Calculations on a Σ3(112) grain boundary in Mo with S in hole 2 with LDA (SIESTA, on a learned potential's structure, single-ζ) yield a specific resistance of 1.237 fΩ m².

Calculations on the Pt hop across Si-O-Si unit no. 5 (125°), along Si(IV)-O-Si(IV), in SiO2 glass (model A) with PET-MAD (a learned potential) yield an energy change in the hop of 0.472 eV and a migration barrier of 1.52 eV.

Calculations on the Sn-for-Si substitution on the amorphous side of the Ti0.33(Si,Ge)0.67/Si0.5Ge0.5 junction (sample 3, site 10, local environment: 5 Ti, 2 Ge, 2 Si) with r²SCAN (VASP, relaxed, spin orbit: False) yield a segregation energy from the bulk of 0.323 eV, a shift of the electron barrier of -0.0395 eV and a volume added by the dopant of 3.43 Å³.

Calculations on B-doped a-Ti0.50Si0.50/Si contact sample 16 (dopant on Si site 2, layer 2, coordination: 1 Ti + 3 Si) with PET-MAD (a learned potential, unrelaxed) yield a segregation energy from the bulk of 0.0632 eV.

Calculations on substitutional Al on Si site 1 of plane 4, with 4 Si nearest neighbors, in sample 1 of an amorphous Mo0.33Si0.67 contact to Si with HSE06 + spin-orbit coupling yield a segregation energy from the bulk of -0.63 eV and a shift of the electron barrier of 0.656 eV.

Calculations on a-Ti0.50Si0.50/Si contact sample #6 with Si-site Ga in the film (site #1, neighbors 2 × Ti, 4 × Si) with r²SCAN (VASP, relaxed) yield a segregation energy from the bulk of -0.916 eV, a shift of the electron barrier of 0.0754 eV and a volume added by the dopant of 3.24 Å³.

With r²SCAN (VASP, relaxed), we obtain for P for Si in the film (site 4, with 6 Ni as neighbours) at a contact of amorphous Ni0.50Si0.50 on Si, sample 2 a segregation energy from the bulk of -0.349 eV, a shift of the electron barrier of -0.0425 eV and a volume added by the dopant of 0.918 Å³.

Calculations on the Σ5(210) grain boundary of Cu doped interstitially with S at site 1 with PET-MAD (a learned potential) yield a segregation energy per defect of -1.01 eV and an excess volume of 1.27 Å.

Calculations on oxygen on a monolayer of Al on Zr(0001) at +2% strain with PET-MAD (a learned potential) yield a O adsorption energy at 1/4 ML of -5.63 eV, a O adsorption energy from 1/4 to 1/2 ML of -5.68 eV, a O adsorption energy from 1/2 to 1 ML of -5.80 eV and a upright O vibration at 1/4 ML of 244 cm⁻¹.

Calculations on In in a void of the film (site 1, with 3 Ti and 6 Si as neighbours) at a contact of amorphous Ti0.50Si0.50 on Si, sample 11 with r²SCAN (VASP, relaxed, spin orbit: False) yield a segregation energy from the bulk of -1.52 eV, a shift of the electron barrier of -0.134 eV and a volume added by the dopant of 10.7 Å³.

With PET-MAD (a learned potential, unrelaxed), we obtain for Se-doped a-Ti0.50Ge0.50/Ge contact sample 3 (dopant on Ge site 3, layer 1, coordination: 1 Ti + 3 Ge) a segregation energy from the bulk of -1.69 eV.

Calculations on Sb for Si in plane 1 (site 1, with 1 Ni and 3 Si as neighbours) at a contact of amorphous Ni0.50Si0.50 on Si, sample 4 with HSE06 + spin-orbit coupling yield a segregation energy from the bulk of -1.16 eV and a shift of the electron barrier of -0.303 eV.

With hybrid DFT (HSE06), we obtain for the antimony diffusion step at the Si(001)/SiO2 boundary following Si²⁺–Si³⁺–O (entry 6 in structural model B, with Si–Si = 2.32 Å and Si–O–Si = 137°) a formation energy relative to the atom in crystalline Si of 4.27 eV, an energy change in the hop of -0.655 eV and a migration barrier of 0 eV.

Calculations on a Σ27(115) grain boundary in Rh with Cl in hole 1 and O in hole 3 and Si for its tight atom with r²SCAN (our DFT code, on a learned potential's structure, coarse mesh) yield a segregation energy per defect of -1.39 eV and a boundary energy of -2.11 J/m².

With PET-MAD (a learned potential), we obtain for oxygen on a monolayer of W on Rh on Os(0001) a O adsorption energy at 1/4 ML of -5.17 eV, a O adsorption energy from 1/4 to 1/2 ML of -5.27 eV, a O adsorption energy from 1/2 to 1 ML of -4.71 eV and a upright O vibration at 1/4 ML of 543 cm⁻¹.

Calculations on a Σ = 19 (331) grain boundary in Ir with Si inserted into cavity 1 with LDA (CP2K, unrelaxed, minimal basis) yield a specific resistance of 0.496 fΩ m².

Calculations on As-doped a-Mo0.33Si0.67/Si contact sample 1 (dopant on Si site 1, layer 1, coordination: 1 Mo + 4 Si) with DFT (r2SCAN) yield a volume added by the dopant of 4.27 Å³, an energy left once the dopant is taken out of -0.00036 eV and a volume change left once the dopant is taken out, in size of 0.67 Å³.

Calculations on a Σ5(310) molybdenum grain boundary with carbon segregated to interstitial site 1 and oxygen to both interstitial site 2 and the tight substitutional site with PET-MAD (a learned potential) yield a segregation energy per defect of -2.29 eV and an excess volume of 1.81 Å.

With HSE06 (VASP, on relaxed structures), we obtain for B hopping along O-Si⁴⁺-O at a thick rough Si(001)/SiO2 interface, model C (around 34: Si-O-Si 150° and 149°) an energy change in the hop of -0.726 eV and a migration barrier of 1.98 eV.

Calculations on a (10-11) grain boundary in Ru with B in hole 1 and B in hole 3 with PET-MAD (a learned potential) yield a segregation energy per defect of -1.21 eV and an excess volume of 0.968 Å.

With PET-MAD (a learned potential), we obtain for S hopping along Ge(for Si²⁺)-Te(for O)-Si³⁺ at a Si(111)/SiO2 interface, model C (across 45: Si-O-Si 164°) an energy change in the hop of 0.107 eV and a migration barrier of 0.219 eV.

Calculations on the a-Ti0.50(Si,Ge)0.50/Si0.5Ge0.5 interface (sample 21) with C in a cavity of the amorphous film (site 2, no adjacent atoms) with r²SCAN (VASP, relaxed) yield a segregation energy from the bulk of -0.645 eV, a shift of the electron barrier of 0.074 eV and a volume added by the dopant of 5.63 Å³.

With OrbMol (a learned potential, on PBE0 structures), we obtain for the insertion of CF(OCH3) into H3Si-PH2 a binding energy of the complex of 8.19 kJ/mol, an insertion barrier of 64.10 kJ/mol and a reaction energy of -130.59 kJ/mol.

Calculations on the Sb-doped a-Ti0.50(Si,Ge)0.50/Si0.5Ge0.5 contact (wide sample 2, dopant on Si site 1 in plane 5, coordination: 1 Ge + 3 Si) with DFT (r2SCAN) yield a volume added by the dopant of 8.45 Å³, an energy left once the dopant is taken out of 0.00062 eV and a volume change left once the dopant is taken out, in size of 0.032 Å³.

Calculations on P for Si in plane 4 (site 1, with 4 Si as neighbours) at a contact of amorphous Co0.50Si0.50 on Si, sample 2 with r²SCAN (VASP, relaxed, k points: 4) yield a segregation energy from the bulk of -0.847 eV, a shift of the electron barrier of -0.802 eV and a volume added by the dopant of -2.33 Å³.

Calculations on an amorphous Ti0.50(Si,Ge)0.50 contact to Si0.5Ge0.5 with Ge replaced by S in the film (site 8 of wide sample 3, neighbors: 4 Ti, 2 Ge) with a tunnelling model on r²SCAN (VASP, relaxed) yield a log10 of the contact resistivity in Ω cm² of -8.98.

Calculations on COF2 leaving (H3C)3Si-OCF3 with OrbMol (a learned potential, on PBE0 structures) yield a barrier of 1.518 eV and a reaction energy of 0.031 eV.

Calculations on H3Si–SiH3 bond insertion by GeH(NH2) with CCSD(T) at the basis limit yield an insertion barrier of 68.61 kJ/mol, a reaction energy of -92.69 kJ/mol and a singlet-triplet gap of the attacker of 192.41 kJ/mol.

With DFT (r2SCAN), we obtain for a Σ5(210) grain boundary in Cu, second form, with C in hole 1, in a 2-fold cell a segregation energy per defect of -0.988 eV, a boundary energy of 0.83 J/m², an excess volume of 0.353 Å and a specific resistance of 0.32 fΩ m².

Calculations on the C-doped Co Σ9(221) grain boundary (interstitial site 1) with PET-OMATPES (a learned potential) yield a segregation energy per defect of -0.545 eV, a boundary energy of 0.864 J/m² and an excess volume of 0.281 Å.

Calculations on Se for Ge in plane 3 (site 7, with 2 Ge and 2 Si as neighbours) at a contact of amorphous Ti0.50(Si,Ge)0.50 on Si0.5Ge0.5, wide sample 7 with r²SCAN (VASP, relaxed) yield a segregation energy from the bulk of -1.34 eV, a shift of the electron barrier of -0.350 eV and a volume added by the dopant of 11.2 Å³.

With the mean of r²SCAN and BEEF-vdW, we obtain for O2 on a clean Zn monolayer on Os(0001) under -4.9% strain a O2 dissociation barrier of 0.097 eV, a O2 dissociative adsorption energy of -3.32 eV and a work function before O2 arrives of 4.72 eV.